Simulation summary

Compound & System & Functional & Vacuum work function [eV] \\
\hline
TaW₃ & (010) thin film, about 9 Å thick ({110} on the underlying cubic axes), with Ti for the outermost Ta & PBEsol & 4.75 \\